{"formula": "tetragonal LiCu2Zn", "sg": "P4/mmm", "xc": "DFT-PBE", "density of states within about 0.2 eV of the Fermi level [states/eV per atom]": 0.293, "mean Fermi velocity [10⁵ m/s]": 10.19, "shear modulus (Hill average) [GPa]": 34.82, "Young's modulus (Hill average) [GPa]": 91.67, "elastic constant C11 [GPa]": 103.4, "elastic constant C12 [GPa]": 70.27}
{"formula": "rhombohedral perovskite cesium germanium tribromide", "xc": "PET-OMAD-S (machine-learned potential)", "shear modulus (Hill average) [GPa]": 9.30, "Young's modulus (Hill average) [GPa]": 22.70, "elastic constant C11 [GPa]": 27.65, "elastic constant C12 [GPa]": 7.53, "elastic constant C13 [GPa]": 8.21, "elastic constant C33 [GPa]": 19.74}
{"formula": "Sc3NO3", "sg": "R-3m", "xc": "MACE-MPA-0 (machine-learned potential)", "bulk modulus [GPa]": 155}
{"formula": "tetragonal Co3NiSi8", "sg": "I4/mmm", "case": "(001) biaxial strain, ε = -1%", "xc": "PET-OMat-S (machine-learned potential)", "energy relative to the unstrained cell [meV/atom]": 1.596, "mean in-plane stress, positive in tension [GPa]": -1.994}